With DFT (r2SCAN), we obtain for sorensenite (Na$_4$Be$_2$SnSi$_6$O$_{18}$·2H$_2$O) an electric field gradient (EFG) V$_{zz}$ at tin nuclei of -2.05 ×10²¹ V/m² and a η$_Q$(Sn) of 0.26.
With r2SCAN+U, we obtain for Li3Fe(CO3)(PO4) (P21/m) an electric field gradient (EFG) V$_{zz}$ at iron nuclei of 13.1 ×10²¹ V/m², a η$_Q$(Fe) of 0.42, an electric field gradient (EFG) V$_{zz}$ at carbon nuclei of 3.16 ×10²¹ V/m², a η$_Q$(C) of 0.08, an electric field gradient (EFG) V$_{zz}$ at phosphorus nuclei of 1.57 ×10²¹ V/m² and a η$_Q$(P) of 0.84.
Calculations on NaBa$_2$OsO$_6$ (No. 225) with DFT (r2SCAN) yield an electric field gradient (EFG) V$_{zz}$ at sodium nuclei of 0.00 ×10²¹ V/m², an electric field gradient (EFG) V$_{zz}$ at barium nuclei of 0.00 ×10²¹ V/m², an electric field gradient (EFG) V$_{zz}$ at osmium nuclei of 0.00 ×10²¹ V/m², an electric field gradient (EFG) V$_{zz}$ at oxygen nuclei of 2.25 ×10²¹ V/m², a η$_Q$(O) of 0.00 and a magnitude of the O quadrupole coupling constant of 1.39 MHz.
With r2SCAN+U, we obtain for W4O10(PO4) (P212121) an electric field gradient (EFG) V$_{zz}$ at phosphorus nuclei of -0.52 ×10²¹ V/m² and a η$_Q$(P) of 0.53.
Calculations on PbCo$_3$(P$_2$O$_7$)$_2$ (No. 14) with r2SCAN+U yield an electric field gradient (EFG) V$_{zz}$ at lead nuclei of 8.43 ×10²¹ V/m² and a η$_Q$(Pb) of 0.93.
Calculations on ZrAsTe (No. 71) with DFT (r2SCAN) yield an electric field gradient (EFG) V$_{zz}$ at zirconium nuclei of -4.74 ×10²¹ V/m², a η$_Q$(Zr) of 0.96, a magnitude of the Zr quadrupole coupling constant of 20.2 MHz, a highest Zr NQR frequency of 5.37 MHz, an electric field gradient (EFG) V$_{zz}$ at arsenic nuclei of 20.6 ×10²¹ V/m² and a η$_Q$(As) of 0.17.
With DFT (r2SCAN), we obtain for Zr6InC (R-3) an electric field gradient (EFG) V$_{zz}$ at zirconium nuclei of -8.89 ×10²¹ V/m², a η$_Q$(Zr) of 0.25, a magnitude of the Zr quadrupole coupling constant of 37.8 MHz, a highest Zr NQR frequency of 11.2 MHz, an electric field gradient (EFG) V$_{zz}$ at indium nuclei of 1.81 ×10²¹ V/m² and a η$_Q$(In) of 0.00.
Calculations on Rb$_2$CoO$_4$ (No. 62) with r2SCAN+U yield an electric field gradient (EFG) V$_{zz}$ at cobalt nuclei of 13.5 ×10²¹ V/m², a η$_Q$(Co) of 0.02, a magnitude of the Co quadrupole coupling constant of 137 MHz and a highest Co NQR frequency of 29.4 MHz.
With DFT (r2SCAN), we obtain for SrHgBe$_2$F$_8$ (No. 12) an electric field gradient (EFG) V$_{zz}$ at strontium nuclei of -10.9 ×10²¹ V/m², a η$_Q$(Sr) of 0.01, a magnitude of the Sr quadrupole coupling constant of 80.7 MHz, a highest Sr NQR frequency of 13.5 MHz, an electric field gradient (EFG) V$_{zz}$ at beryllium nuclei of 0.13 ×10²¹ V/m² and a η$_Q$(Be) of 0.81.
Calculations on C$_{18}$H$_{14}$N$_4$OS (No. 4) with r2SCAN+rVV10 yield an electric field gradient (EFG) V$_{zz}$ at oxygen nuclei of -14.5 ×10²¹ V/m², a η$_Q$(O) of 0.26, a magnitude of the O quadrupole coupling constant of 8.98 MHz, a highest O NQR frequency of 2.66 MHz, an electric field gradient (EFG) V$_{zz}$ at sulfur nuclei of 16.6 ×10²¹ V/m² and a η$_Q$(S) of 0.96.
Calculations on KCdSb (Pnma) with r2SCAN+rVV10 yield an electric field gradient (EFG) V$_{zz}$ at antimony nuclei of -10.5 ×10²¹ V/m², a η$_Q$(Sb) of 0.36, a magnitude of the Sb quadrupole coupling constant of 138 MHz and a highest Sb NQR frequency of 40.3 MHz.
With r2SCAN+rVV10, we obtain for AgSbS$_3$ (No. 148) an electric field gradient (EFG) V$_{zz}$ at sulfur nuclei of -11.2 ×10²¹ V/m², a η$_Q$(S) of 0.73, a magnitude of the S quadrupole coupling constant of 18.8 MHz and a highest S NQR frequency of 10.2 MHz.